Simulation summary

## Al3F11 (space group C2/c)
r²SCAN results
density: 3.17 g/cm³
energy above competing phases: 11 meV/atom
cohesive energy: 4.76 eV/atom